WMoRhPt (Pmmm); PET-OMAD-S (machine-learned potential) (remark: without LO-TO splitting); highest-frequency Γ mode without LO–TO splitting 204 cm^-1
WNi4 (I4/m), +1% uniaxial strain along [100]; CHGNet 0.3.0 (machine-learned potential) (remark: without LO-TO splitting); highest-frequency Γ mode without LO–TO splitting 216 cm^-1
Ga$_2$STe$_2$ (Imm2), at p = 2 GPa; r2SCAN (remark: without LO-TO splitting); highest-frequency Γ mode without LO–TO splitting 379 cm^-1
SbI3Br2Cl6 (P-1); r2SCAN+D3(BJ) (remark: without LO-TO splitting); highest-frequency Γ mode without LO–TO splitting 356 cm^-1
Mg$_2$Mn$_2$S$_3$Se (R3m); HSE06 (remark: not the ground state; without LO-TO splitting); highest-frequency Γ mode without LO–TO splitting 381 cm^-1
Cu$_2$MoBr$_6$ (R-3), biaxially strained by -2.4% in the (0001) plane; rVV10 (remark: without LO-TO splitting); highest-frequency Γ mode without LO–TO splitting 223 cm^-1
KRbMg$_3$GeP$_4$ (P2), uniaxially strained by +2.4% along [001], zero transverse strain; PET-MAD-S 1.6+D3(BJ) (machine-learned potential) (remark: without LO-TO splitting); highest-frequency Γ mode without LO–TO splitting 385 cm^-1
Zn$_2$SnGeO$_6$ (R3); SevenNet-0+D3(BJ) (machine-learned potential) (remark: without LO-TO splitting); highest-frequency Γ mode without LO–TO splitting 622 cm^-1
GaAl2N3 (Imm2), +2% biaxial strain in the (001) plane; r2SCAN (remark: without LO-TO splitting); highest-frequency Γ mode without LO–TO splitting 716 cm^-1
Y$_2$ScInO (P4/mmm); PBEsol (remark: without LO-TO splitting); highest-frequency Γ mode without LO–TO splitting 415 cm^-1
Ca2SSe (P4/mmm); r2SCAN (remark: without LO-TO splitting); highest-frequency Γ mode without LO–TO splitting 222 cm^-1
ScGaN2 (P2/m), +1.2% biaxial strain in the (100) plane; PBEsol (remark: without LO-TO splitting); highest-frequency Γ mode without LO–TO splitting 685 cm^-1
BaMgS2O8 (R-3); PBEsol (remark: without LO-TO splitting); highest-frequency Γ mode without LO–TO splitting 1142 cm^-1
Li$_2$Be$_2$PSb (P4mm); HSE06 (remark: without LO-TO splitting); highest-frequency Γ mode without LO–TO splitting 561 cm^-1
ordered Sn$_{0.2}$Si$_{0.8}$C (I-4m2); r2SCAN (remark: without LO-TO splitting); highest-frequency Γ mode without LO–TO splitting 896 cm^-1
litharge (lead(II) oxide), biaxially strained by +3% in the (110) plane; rVV10 (remark: without LO-TO splitting); highest-frequency Γ mode without LO–TO splitting 389 cm^-1
Sc$_2$InAlN$_4$ (P3m1); PBEsol (remark: without LO-TO splitting); highest-frequency Γ mode without LO–TO splitting 729 cm^-1
BeCdGe$_2$Sb$_4$ (I-4); PBEsol (remark: without LO-TO splitting); highest-frequency Γ mode without LO–TO splitting 450 cm^-1
ScPtPd$_2$ (P4/mmm), at p = 15 GPa; PET-OMat-S (machine-learned potential) (remark: without LO-TO splitting); highest-frequency Γ mode without LO–TO splitting 249 cm^-1
Li2CdGeSe2S2 (P1); HSE06 (remark: without LO-TO splitting); highest-frequency Γ mode without LO–TO splitting 378 cm^-1
ordered RhCd$_{0.5}$Hg$_{1.5}$ (Cmmm), +1.5% uniaxial strain parallel to [010]; PET-OMat-S (machine-learned potential) (remark: without LO-TO splitting); highest-frequency Γ mode without LO–TO splitting 153 cm^-1
MnPt$_5$ (Cmmm), biaxially strained by +2% in the (010) plane; PET-OMat-S (machine-learned potential) (remark: without LO-TO splitting); highest-frequency Γ mode without LO–TO splitting 198 cm^-1
Ru$_3$HgSiGe (I4/mmm); r2SCAN (remark: without LO-TO splitting); highest-frequency Γ mode without LO–TO splitting 332 cm^-1
Li$_2$GaF$_5$ (P4/mmm); PET-MAD-S 1.6 (machine-learned potential) (remark: without LO-TO splitting); highest-frequency Γ mode without LO–TO splitting 711 cm^-1